First-principles data

indium gallium zinc oxide (space group P2/m, #10), O_i-O_i associate, with its cations ordered, in its lowest form at each charge by DD-r²SCAN (remark: the pair may not be bound; not checked against measurements) → transition level above valence band (+2/0) 1.16 eV, pressure coefficient of the transition level's height above the valence band (+2/0) -20 meV/GPa, pressure coefficient of the transition level's depth below the conduction band (+2/0) 43 meV/GPa
Cu monomer on W(110) with a quarter of the first-layer atoms replaced by Ni by r²SCAN+rVV10 (remark: this method missed its lab check on metal adatoms; the added element's arrangement is assumed) → adsorption energy from the free atom (negative if bound) -4.105 eV
the Si adatom on Si-terminated CrB-type YSi(110), ideal cut, lowest-energy termination by RPBE (remark: not checked against measurements; uses lower magnetic states in which it wasn't relaxed; this ideal face wouldn't be stable in equilibrium) → effective formation energy (against the bulk, stoichiometric crystal at 300 °C) 0.51 eV
LaF3 (0001) surface, reaction LaH2* + F* + H2(g) → LaH3* + HF(g) at a top La atom (originally bonded to 9 F), 1.33 nm² cell by r²SCAN+rVV10 (remark: not checked against measurements) → reaction energy of the ligand's uptake 2.42 eV
gaseous Ni(acac)2, acac: acetylacetonate by ωB97M-V//PBE0-D3(BJ) (remark: spin-contaminated; a ground state's spin is unsure) → energy of the triplet relative to the broken-symmetry singlet 3.9 kJ/mol
gaseous Ir(acac)2, name: bis(acetylacetonato)iridium by r²SCAN-D4//ωB97X-D3(BJ) (remark: not checked against measurements) → vertical electron affinity 1.10 eV, adiabatic electron affinity 1.12 eV, anion vertical detachment energy 1.22 eV
aqueous-phase oxidative attack of HOCl on the Ge–Ge bond of a Ge(GeH3)(OH)2-GeH3 cluster representing germanium, 3 further explicit waters, etchant at 1 mol/L, multistep oxidation by ωB97M-V/SMD//B3LYP-D4 (remark: this method missed its lab check; B3LYP-D4 and ωB97M-V disagree, so the saddle may be misplaced; ωB97M-V's barriers for Ge and SiGe are far above those from measured etch rates) → gas-phase electronic part of the Gibbs energy barrier at 25 °C 49.6 kJ/mol, continuum solvation part of the Gibbs energy barrier at 25 °C -3.5 kJ/mol, zero-point part of the Gibbs energy barrier at 25 °C 4.5 kJ/mol, thermal enthalpy part of the Gibbs energy barrier at 25 °C 2.0 kJ/mol, entropic (-TΔS) part of the Gibbs energy barrier at 25 °C 51.2 kJ/mol
gas-phase ion-pair formation e⁻ + HfCl(OMe)2 → Hf(OMe)2⁺ + Cl⁻ + e⁻ by PBE0-D3(BJ)//ωB97X-D3(BJ) (remark: not checked against measurements) → thermochemical threshold energy at 0 K 7.72 eV
formation of the GaCl2⁻ product ion from gas-phase Ga(GeH3)Cl2⁻ by GeH3 loss by ωB97M-V//ωB97X-D3(BJ) (remark: not checked against measurements) → dissociation energy at 0 K 1.21 eV
monoclinic ZrO2 (space group P21/c), In migration by the interstitial mechanism, path: the lowest for long-range travel within one plane, charge +1 by HSE06 (remark: a rival form or path lies close; not checked against measurements) → lowest principal value of the saddle's elastic dipole less the ground state's orientation average (positive if it expands the crystal) -12.6 eV, middle principal value of the saddle's elastic dipole less the ground state's orientation average (positive if it expands the crystal) 13.7 eV, highest principal value of the saddle's elastic dipole less the ground state's orientation average (positive if it expands the crystal) 15.4 eV
β-trisilicon tetranitride, Mg_Si-Ti_Si associate, charge -2, C1 symmetry by RPBE at r²SCAN's lattice → mean distance from Mg to 4 N neighbours (for the defect's Mg) 1.943 Å
a-InGaZnO (In:Ga:Zn = 2:1:1), O atom (bonded to 1 In and 2 Ga at 1.83 to 2.13 Å), defect-free, quenched sample 6 by HSE06 on r²SCAN geometries (remark: such values missed their lab check; a learned potential made the glass) → quadrupole coupling C_Q of ¹⁷O 5.43 MHz
gas-phase ion-pair formation e⁻ + AuMe2(PMe3) → AuMe(PMe3)⁺ + CH3⁻ + e⁻ by r²SCAN-D4//ωB97X-D3(BJ) (remark: not checked against measurements) → thermochemical threshold energy at 0 K 7.95 eV
ZrO2 (polar orthorhombic Pca2₁) doped with Mg on 3.12% of the cation sublattice and charge-balanced by vacancies on 1.56% of O sites, clamped to the polar phase's (001) plane at 0% biaxial strain, in its own lowest orientation, one quasi-random Zr31MgO63 cell by r²SCAN+rVV10 → effective coordination number of Mg 5.5, mean bond length of Mg 2.108 Å, effective coordination number of Zr 6.7, mean bond length of Zr 2.143 Å, effective coordination number of O 3.4, mean bond length of O 2.141 Å
reaction SiH2N(CH3)2* → SiHN(CH3)2* + H* on Si-terminated ZrSi2(021) (axes c < a < b) by optB88-vdW//rev-vdW-DF2 (remark: not checked against measurements) → reaction energy (each species adsorbed separately) -0.20 eV
reaction tmm* → CH2C(CH)CH2* + H* on Ru(10-15), tmm: trimethylenemethane by optB88-vdW//rev-vdW-DF2 (remark: the same calculation in rev-vdW-DF2 missed its lab check) → activation barrier from the adsorbed reactant 0.71 eV